GW (G0W0@PBE) predicts that marcasite P$_{2}$Ru has a computed band gap of 0.92 eV. When it is measured, the optical gap is 0.8 eV (300 K, direct).